Formula & Space group & Method & Result \\
\hline
ScIrGa2 & Cmcm & r²SCAN & 3d orbital population per Sc atom (occupied states) 1.7; Sc 3d-band center vs. E$_F$ (occupied states) -2.23 eV; 5d orbital population per Ir atom (occupied states) 8.1; Ir 5d-band center vs. E$_F$ (occupied states) -2.83 eV; 4s orbital population per Ga atom (occupied states) 1.1; Ga 4s-band center vs. E$_F$ (occupied states) -7.03 eV \\
Ca2Mg6Zn & C2/m & r²SCAN & 3d orbital population per Zn atom (occupied states) 10; Zn 3d-band center vs. E$_F$ (occupied states) -7.23 eV \\
MgPd6Bi & P4/mmm & r²SCAN & 4d orbital population per Pd atom (occupied states) 9.4; Pd 4d-band center vs. E$_F$ (occupied states) -2.52 eV; 6s orbital population per Bi atom (occupied states) 1.7; Bi 6s-band center vs. E$_F$ (occupied states) -11.13 eV; 6p orbital population per Bi atom (occupied states) 2.9; Bi 6p-band center vs. E$_F$ (occupied states) -4.63 eV \\
Rb$_2$BiPuO$_6$ & Fm$\bar{3}$m & r2SCAN+U & 6d orbital population per Pu atom (occupied states) 1.7; barycentre of the filled part of the Pu 6d band referenced to the valence band edge E$_v$ -3.45 eV; 5f orbital population per Pu atom (occupied states) 4.7; barycentre of the filled part of the Pu 5f band referenced to the valence band edge E$_v$ -2.35 eV; 2p orbital population per O atom (occupied states) 4.7; barycentre of the filled part of the O 2p band referenced to the valence band edge E$_v$ -2.36 eV \\